Calculated properties

When Cu at the Pt position (8-fold site) in LaPt₄Ga₆ (P6̄m2) (1-in-12 replacement) is calculated with HSE06 hybrid DFT, the substitution energy is 1.62 eV.